Calculated properties

Crystal; Space group; Functional; Harmonic mean of the directional hole effective masses [mₑ]
BiLiO6Pb2; R3; GLLB-SC; 2.287